First-principles data

Task: estimate the r2SCAN+D3(BJ)-ATM result for a (100)-oriented Zr2Ag3 surface (P4/nmm) (7.0 Å slab).
Answer: work function Φ 3.61 eV

Q: What does DFT (r2SCAN) give for a (10-11)-oriented Ta7Cr6 surface (R-3m) (4.2 Å slab)?
A: The work function Φ is 3.89 eV.

Task: estimate the r2SCAN+rVV10 result for a (11-20)-oriented ordered LaTe0.75S0.25 surface (R-3m) (6.5 Å slab).
Answer: work function Φ 2.64 eV

Q: What does hybrid DFT (HSE06) give for a (0001) film of Rh2In3 (about 11 Å thick, with Cd for the outermost In)?
A: The work function Φ is 3.67 eV.

Task: estimate the vdW-DF3-opt2 result for a (0001)-oriented MoPt3Pd3 surface (P6_3/m) (11.2 Å slab).
Answer: work function Φ 5.48 eV

Task: estimate the HISS+SOC result for the (010) surface of CuGe2As3 (Imm2) (5.9 Å film).
Answer: work function Φ 5.25 eV

Task: estimate the r2SCAN+D3(BJ) result for a (010)-oriented Mg5Rh6Sn surface (Cmmm) (6.6 Å slab).
Answer: work function Φ 4.35 eV

Task: estimate the DFT (PBEsol) result for a (100)-oriented ordered Mg0.6Zn0.4 surface (Immm) (8.8 Å slab).
Answer: work function Φ 4.05 eV

Q: What does HISS+SOC give for a sheet of TaSn2PtSe8 (Pm) (layer count 2)?
A: The work function Φ is 5.38 eV.

Q: What does DFT (PBEsol) give for a (001)-oriented LuNiAl2 surface (Cmcm) (16.9 Å slab)?
A: The work function Φ is 4.04 eV.

Q: What does hybrid DFT (HSE06) give for a neutral vacant In site in a sheet of InSb2Te4 (28-atom simulation cell)?
A: The work function Φ is 4.50 eV.

Task: estimate the HISS result for a (110)-oriented V4MoMn5 surface (P4/mmm) (8.1 Å slab).
Answer: work function Φ 4.89 eV

Task: estimate the hybrid DFT (HSE06) result for a (100)-oriented Ti3C surface (Immm) (9.1 Å slab).
Answer: work function Φ 3.07 eV

Q: What does DFT (PBEsol) give for a (001)-oriented NbW surface (P4/nmm) (6.5 Å slab)?
A: The work function Φ is 3.96 eV.

Q: What does DFT (LDA) give for a (100) film of SrMg2Ir2 (with a thickness of about 11 Å, orientation given in the ordered crystal's own axes)?
A: The work function Φ is 4.01 eV.

Task: estimate the HISS+SOC result for a (10-10)-oriented LaScNiP2 surface (P6_3mc) (13.8 Å slab) (remark: doubtful: this k-mesh is coarse for a metal).
Answer: work function Φ 3.35 eV

Task: estimate the DFT (PBEsol) result for a (110) film of RhPtPd2Ga2 (with a thickness of about 7 Å, orientation given in the ordered crystal's own axes).
Answer: work function Φ 4.79 eV

Q: What does mBEEF give for a (11-20)-oriented VMo2C2 surface (R-3m) (10.3 Å slab)?
A: The work function Φ is 4.14 eV.

Q: What does r2SCAN+SOC give for the (001) surface of Ba3CaMg (Cmcm) (9.3 Å film)?
A: The work function Φ is 2.50 eV.

Q: What does BEEF-vdW give for the (10-10) surface of RuZn2Si (P63/mmc) (3.4 Å film)?
A: The work function Φ is 4.07 eV.

Q: What does DFT (r2SCAN) give for a (001)-oriented Sc2Ti2CBi2 surface (I4/mmm) (22.3 Å slab)?
A: The work function Φ is 3.09 eV.

Q: What does DFT (PBEsol) give for a (0001)-oriented Ta4Mo3 surface (R-3m) (19.6 Å slab)?
A: The work function Φ is 3.80 eV.

Task: estimate the DFT (LDA) result for a (001)-oriented VCr3 surface (Cmcm) (4.0 Å slab).
Answer: work function Φ 4.85 eV

Q: What does hybrid DFT (HSE06) give for a (110)-oriented Zr3Fe2Ir surface (P4/mmm) (4.5 Å slab)?
A: The work function Φ is 3.87 eV.